Compound	Symmetry	System	Functional	Result
InBN$_{2}$	No. 115	-	DFT-PBEsol	lowest optical phonon at the zone centre (negative if imaginary) 243.8 cm⁻¹
lead metastannate	No. 148	at a pressure of 9 GPa	DFT-PBEsol	lowest optical phonon at the zone centre (negative if imaginary) 88.68 cm⁻¹; mean electronic relative permittivity 5.667; long-wavelength refractive index (mean over directions) 2.381; birefringence (extraordinary less ordinary index) 0.016
Nb$_{2}$W$_{2}$MoC$_{5}$	No. 156	-	PET-OMat-S (machine-learned potential)	lowest optical phonon at the zone centre (negative if imaginary) 87.02 cm⁻¹
Zr$_{2}$Co	No. 140	-	DFT-r2SCAN	lowest optical phonon at the zone centre (negative if imaginary) 86.06 cm⁻¹
BeAg₂SiS₄	I4̄, No. 82	-	DFT-PBEsol	lowest optical phonon at the zone centre (negative if imaginary) 37.33 cm⁻¹; mean electronic relative permittivity 6.831; mean lattice thermal conductivity at 300 K 1.541 W/(m K); lattice thermal conductivity across the c axis at 300 K 1.663 W/(m K); lattice thermal conductivity along the c axis at 300 K 1.297 W/(m K); mean lattice thermal conductivity at 300 K with a single isotope of each element 1.548 W/(m K)
TaRu5Si4	P4/mmm	-	PET-MAD-S 1.6 (machine-learned potential)	lowest optical phonon at the zone centre (negative if imaginary) 55.28 cm⁻¹
YFI$_{2}$	No. 194	(11$\bar{2}$0)-plane biaxial strain: -3%	HSE06+D3	lowest optical phonon at the zone centre (negative if imaginary) 14.37 cm⁻¹
Ga$_{2}$AlN$_{2}$As	No. 156	at a pressure of 4 GPa	DFT-PBEsol	lowest optical phonon at the zone centre (negative if imaginary) 34.54 cm⁻¹
MoPd$_{4}$	No. 166	(0001)-plane biaxial strain: -1.5%	DFT-PBEsol	lowest optical phonon at the zone centre (negative if imaginary) 55.99 cm⁻¹
Fe3Ge	Pm-3m	+1.6% biaxial strain in the (001) plane	DFT-HSE06	lowest optical phonon at the zone centre (negative if imaginary) 181.5 cm⁻¹
ordered Sn$_{0.125}$Ge$_{0.875}$	No. 115	-	MACE-MPA-0 (machine-learned potential)	lowest optical phonon at the zone centre (negative if imaginary) 56.08 cm⁻¹
KMgSb	P63/mmc	-	PET-OMat-S (machine-learned potential)	lowest optical phonon at the zone centre (negative if imaginary) 41.01 cm⁻¹